Computed values

We ran HISS on V_Si near the interface of SiO2 on the polar faces of 4H-SiC (0.7 Å into the 4H-SiC from interface 1, the Si face, (0001), of 4H-SiC against SiO2, at a site bonded to 3 C + 1 O) (remark: one site in one model; a metastable level in HSE06; the defect moves or rebonds away from this site; includes a wider rearrangement of the stack; its rebonding leaves an atom further out short of a bond; a broken-symmetry spin state; the same calculation in HSE06 missed its lab check) and found that its thermodynamic charge-state transition energy (0/-1) measured from the valence band top of 4H-SiC is 2.48 eV.